PBE predicts that RbAlSiO₄ [P6₃, #173] (-1.5% uniaxial deformation along [112̄0]) has a mean lateral strain ε_lat of 0.278 %. PBE gives Ba2MnNiO6 [P4/mmm] (-0.5% uniaxial strain along [110]) a mean lateral strain ε_lat of 0.180 %. PBEsol gives YLuO3 [P3m1] (+2.4% uniaxial strain along [0001]) a mean lateral strain ε_lat of -0.565 %. PBEsol predicts that ordered Ga₀.₅Al₀.₅N [P3m1, #156] (-1% uniaxial deformation along [0001]) has a mean lateral strain ε_lat of 0.204 %. PBE predicts that Ti₂NbMoN₄ [P3m1, #156] (+0.5% uniaxial deformation along [11̄00]) has a mean lateral strain ε_lat of -0.134 %. PBEsol gives Pb₂ZrTiO₆ [P4mm, #99] (-3% uniaxial deformation along [110]) a mean lateral strain ε_lat of 1.505 %. PBEsol gives Pd₃Pb₂S₂ [R3̄m, #166] (-1% uniaxial deformation along [112̄0]) a mean lateral strain ε_lat of 0.346 %. PBE predicts that hexagonal close-packed Re (-0.8% uniaxial deformation along [11̄00]) has a mean lateral strain ε_lat of 0.234 %. PBE predicts that Cu₂NiO₃ [P4₂/mmc, #131] (-1.2% uniaxial deformation along [110]) has a mean lateral strain ε_lat of 0.505 %. PBEsol gives TmZrSb [I4/mmm, #139] (+2.4% uniaxial deformation along [110]) a mean lateral strain ε_lat of -0.347 %. PBEsol gives Co₂ZrSi₂ [I4/mmm, #139] (-1.5% uniaxial deformation along [110]) a mean lateral strain ε_lat of 0.336 %. PBE predicts that InVC₂ [P3m1, #156] (+2% uniaxial deformation along [0001]) has a mean lateral strain ε_lat of -0.446 %. PBE predicts that LaCrGe₃ [P6₃/mmc, #194] (-3% uniaxial deformation along [112̄0]) has a mean lateral strain ε_lat of 0.747 %. r2SCAN gives Ti₄AlC₂As [P6̄m2, #187] (+3% uniaxial deformation along [11̄00]) a mean lateral strain ε_lat of -0.828 %. rev-vdW-DF2 predicts that WMoSeSTe₂ [P3m1, #156] (-0.8% uniaxial deformation along [112̄0]) has a mean lateral strain ε_lat of 0.150 %. PBEsol predicts that AlN (-1.5% uniaxial deformation along [112̄0]) has a mean lateral strain ε_lat of 0.374 %.